formula & space group & method & result \\
\hline
ZrVO4 & C2/m & r²SCAN+U & number of electrons in occupied 4d states per Zr atom 1.7; DOS-weighted average of E − E_VBM over occupied Zr 4d states -4.71 eV; number of electrons in occupied 3d states per V atom 2.9; DOS-weighted average of E − E_VBM over occupied V 3d states -3.58 eV; number of electrons in occupied 2p states per O atom 4.9; DOS-weighted average of E − E_VBM over occupied O 2p states -3.79 eV \\
Mn3CoNi12 & P4/mmm & DFT (r2SCAN) & number of electrons in occupied 3d states per Mn atom 5.7; manganese 3d band centre (filled states only, Fermi level at zero) -2.60 eV; number of electrons in occupied 3d states per Co atom 7.7; cobalt 3d band centre (filled states only, Fermi level at zero) -3.26 eV; number of electrons in occupied 3d states per Ni atom 8.8; nickel 3d band centre (filled states only, Fermi level at zero) -2.28 eV \\
hexagonal BiPO4 & P3_121 & DFT (r2SCAN) & number of electrons in occupied 6s states per Bi atom 1.9; DOS-weighted average of E − E_VBM over occupied Bi 6s states -7.59 eV; number of electrons in occupied 6p states per Bi atom 1.2; DOS-weighted average of E − E_VBM over occupied Bi 6p states -4.16 eV; number of electrons in occupied 3p states per P atom 1.0; DOS-weighted average of E − E_VBM over occupied P 3p states -4.84 eV \\
Ca2Ga3Al4Ge & P-4m2 & DFT (r2SCAN) & number of electrons in occupied 4s states per Ga atom 1.1; gallium 4s band centre (filled states only, Fermi level at zero) -6.99 eV; number of electrons in occupied 4p states per Ga atom 2.6; gallium 4p band centre (filled states only, Fermi level at zero) -3.28 eV; number of electrons in occupied 3p states per Al atom 2.2; aluminum 3p band centre (filled states only, Fermi level at zero) -4.08 eV \\